Calculations on monoclinic TlHF₃ [No. 15] with r²SCAN yield an electrons per atom (filled shells, Tl 6s) of 1.2, a band centre from the valence band top (filled shells, Tl 6s) of -3.22 eV, an electrons per atom (filled shells, Tl 6p) of 0.5, a band centre from the valence band top (filled shells, Tl 6p) of -3.65 eV, an electrons per atom (filled shells, H 1s) of 0.3 and a band centre from the valence band top (filled shells, H 1s) of -7.23 eV. Calculations on triclinic AgV₆O₁₅ [No. 2] with r2SCAN+U yield an electrons per atom (filled shells, Ag 4d) of 9.8, a band centre from the Fermi level (filled shells, Ag 4d) of -2.21 eV, an electrons per atom (filled shells, V 3d) of 2.9, a band centre from the Fermi level (filled shells, V 3d) of -5.08 eV, an electrons per atom (filled shells, O 2p) of 4.7 and a band centre from the Fermi level (filled shells, O 2p) of -4.46 eV. With r²SCAN, we obtain for orthorhombic NbRh₂Zn [No. 59] an electrons per atom (filled shells, Nb 4d) of 4.2, a band centre from the Fermi level (filled shells, Nb 4d) of -3.07 eV, an electrons per atom (filled shells, Rh 4d) of 8.4, a band centre from the Fermi level (filled shells, Rh 4d) of -2.97 eV, an electrons per atom (filled shells, Zn 3d) of 9.9 and a band centre from the Fermi level (filled shells, Zn 3d) of -7.42 eV. With r²SCAN, we obtain for tetragonal Zr₂NbIn [No. 123] an electrons per atom (filled shells, Zr 4d) of 3.0, a band centre from the Fermi level (filled shells, Zr 4d) of -1.35 eV, an electrons per atom (filled shells, Nb 4d) of 4.3, a band centre from the Fermi level (filled shells, Nb 4d) of -1.14 eV, an electrons per atom (filled shells, In 5s) of 1.1 and a band centre from the Fermi level (filled shells, In 5s) of -5.88 eV. With r²SCAN, we obtain for hexagonal Ba₂Au₂SnP [No. 187] an electrons per atom (filled shells, Sn 5p) of 3.6, a band centre from the Fermi level (filled shells, Sn 5p) of -1.76 eV, an electrons per atom (filled shells, P 3p) of 4.4 and a band centre from the Fermi level (filled shells, P 3p) of -2.51 eV. With r²SCAN, we obtain for triclinic Hf₃V₄Fe₂ [No. 2] an electrons per atom (filled shells, Hf 5d) of 3.2, a band centre from the Fermi level (filled shells, Hf 5d) of -1.65 eV, an electrons per atom (filled shells, V 3d) of 3.9, a band centre from the Fermi level (filled shells, V 3d) of -1.43 eV, an electrons per atom (filled shells, Fe 3d) of 6.8 and a band centre from the Fermi level (filled shells, Fe 3d) of -2.25 eV. With r²SCAN, we obtain for monoclinic Hf₂TiNi₃PdAs₄ [No. 6] an electrons per atom (filled shells, Pd 4d) of 9.1, a band centre from the Fermi level (filled shells, Pd 4d) of -4.10 eV, an electrons per atom (filled shells, As 4s) of 1.5, a band centre from the Fermi level (filled shells, As 4s) of -12.33 eV, an electrons per atom (filled shells, As 4p) of 3.8 and a band centre from the Fermi level (filled shells, As 4p) of -4.51 eV. Calculations on orthorhombic BaNi₅Ge₂ [No. 71] with r²SCAN yield an electrons per atom (filled shells, Ba 5p) of 5.9, a band centre from the Fermi level (filled shells, Ba 5p) of -13.12 eV, an electrons per atom (filled shells, Ni 3d) of 8.9, a band centre from the Fermi level (filled shells, Ni 3d) of -1.82 eV, an electrons per atom (filled shells, Ge 4s) of 1.5 and a band centre from the Fermi level (filled shells, Ge 4s) of -9.41 eV. With r2SCAN+rVV10, we obtain for hexagonal SrPdBi [No. 194] an electrons per atom (filled shells, Pd 4d) of 9.5, a band centre from the Fermi level (filled shells, Pd 4d) of -2.48 eV, an electrons per atom (filled shells, Bi 6s) of 1.7, a band centre from the Fermi level (filled shells, Bi 6s) of -10.74 eV, an electrons per atom (filled shells, Bi 6p) of 4.1 and a band centre from the Fermi level (filled shells, Bi 6p) of -2.09 eV. Calculations on monoclinic Au₃GaAl₂ [No. 11] with r²SCAN yield an electrons per atom (filled shells, Au 5d) of 9.6, a band centre from the Fermi level (filled shells, Au 5d) of -5.56 eV, an electrons per atom (filled shells, Ga 4s) of 1.3, a band centre from the Fermi level (filled shells, Ga 4s) of -6.31 eV, an electrons per atom (filled shells, Ga 4p) of 2.2 and a band centre from the Fermi level (filled shells, Ga 4p) of -4.01 eV. With r²SCAN, we obtain for monoclinic Sb₃O(PO₄)₃ [No. 11] an electrons per atom (filled shells, Sb 5s) of 1.4, a band centre from the valence band top (filled shells, Sb 5s) of -7.23 eV, an electrons per atom (filled shells, Sb 5p) of 1.2, a band centre from the valence band top (filled shells, Sb 5p) of -6.13 eV, an electrons per atom (filled shells, P 3p) of 1.1 and a band centre from the valence band top (filled shells, P 3p) of -6.46 eV. With r²SCAN, we obtain for KMnO4 [Pnma] an electrons per atom (filled shells, K 3p) of 6.0, a band centre from the valence band top (filled shells, K 3p) of -10.51 eV, an electrons per atom (filled shells, Mn 3d) of 4.7, a band centre from the valence band top (filled shells, Mn 3d) of -4.13 eV, an electrons per atom (filled shells, O 2p) of 4.6 and a band centre from the valence band top (filled shells, O 2p) of -1.93 eV. With r2SCAN+U+rVV10, we obtain for monoclinic CsKFe₂I₈ [No. 12] an electrons per atom (filled shells, I 5p) of 5.5 and a band centre from the valence band top (filled shells, I 5p) of -1.33 eV. Calculations on tetragonal ZrTi₂Pd₄Sb₄ [No. 121] with r²SCAN yield an electrons per atom (filled shells, Sb 5s) of 1.6, a band centre from the valence band top (filled shells, Sb 5s) of -9.58 eV, an electrons per atom (filled shells, Sb 5p) of 3.7 and a band centre from the valence band top (filled shells, Sb 5p) of -2.88 eV. With r²SCAN, we obtain for tetragonal La₂MnPd₄As₃ [No. 115] an electrons per atom (filled shells, Pd 4d) of 9.3, a band centre from the Fermi level (filled shells, Pd 4d) of -3.53 eV, an electrons per atom (filled shells, As 4s) of 1.6, a band centre from the Fermi level (filled shells, As 4s) of -11.67 eV, an electrons per atom (filled shells, As 4p) of 3.7 and a band centre from the Fermi level (filled shells, As 4p) of -3.74 eV. Calculations on Fr2NaMoBr6 [Fm-3m] with r2SCAN+U+rVV10 yield an electrons per atom (filled shells, Mo 4d) of 4.6, a band centre from the valence band top (filled shells, Mo 4d) of -2.44 eV, an electrons per atom (filled shells, Br 4p) of 5.6 and a band centre from the valence band top (filled shells, Br 4p) of -1.53 eV.